Computed values

| compound | symmetry | case | functional | remark | result |
|---|---|---|---|---|---|
| chlorine-terminated Si(001) 2×1 surface | - | band of the Ge-Si stretch of Si bonded to three Cl and Ge (mixed with the skeletal bend at Si bonded to three Cl and Ge; symmetric Si-Cl stretch of Cl bonded to Si; one mode per cell) at the reacting site after the step SiCl2(g) + Cl* → SiCl3* (at a surface Ge atom next to Si), 2.4 nm² cell | r2SCAN+rVV10 | the product may have lower forms | harmonic wavenumber 324 cm^-1 |
| β-Si3N4(0001) with surface densities of 6.0 nm⁻² for NH2 and 6.0 nm⁻² for NH | - | band of the symmetric N-H stretch of NH2 bonded to Si (2 modes per cell) at the reacting site after the step N-MoF5* + NH3 → N-MoF4(NH2)* + HF (earlier: MoF6 binds at N-H and loses F as HF; one surface proton had also moved), 1.5 nm² cell | PBEsol | such values missed their lab check in r2SCAN+rVV10; the product may have lower forms | intensity-weighted centroid of the harmonic frequencies 3401 cm^-1 |
| alpha-cristobalite SiO2 (101) surface carrying 4.9 × 10¹⁴ single silanols/cm² | - | band of the O-H stretch of OH bonded to Hf and Si (one mode per cell) at the reacting site before the step Hf-O-H* + ZrCl4 → Hf-O-ZrCl3* + HCl (earlier: HfCl4 binds at O-H and loses Cl as HCl, then H2O replaces the grafted group's Cl with OH, releasing HCl (three times)), 1.6 nm² cell | r2SCAN+rVV10 | such values missed their lab check in r2SCAN+rVV10 | harmonic wavenumber 3693 cm^-1; anharmonic frequency (Morse estimate) 3501 cm^-1; harmonic frequency of the deuterated isotopologue (D replacing H) 2688 cm^-1 |
| 4H-SiC | P63mc | C on Si's site next to interstitial H, 4H polytype, charge -1, Cs symmetry, local vibrational mode: the highest of 3, mainly a stretch of C-H | HSE06 at r2SCAN's lattice | rough, as the stretch pulls hard on its neighbours | harmonic wavenumber 2698 cm^-1 |